DFT results

r2SCAN predicts that β-Ga2O3 (C2/m) with Nb on 1.67% of the Ga sites (6.3×10²⁰ cm⁻³) (periodic array of neutral dopants, site beside 6 O, at the undoped r2SCAN lattice, site symmetry m, no spin-orbit coupling) (remark: not checked against measurements; dopant states pin the Fermi level, so the carrier count is an estimate) has a rigid-band EF − E_CBM of the pure host at equal electron concentration of 0.761 eV and a rigid-band density of states at the Fermi level of the undoped host at the same electron concentration of 1.3e+21 per eV per cm³.